ZrTiSi2 (space group P21/m) (+1% biaxial strain in the (010) plane) was studied in MACE-MPA-0 (machine-learned potential), where its atomic volume equals 16.5 Å³/atom.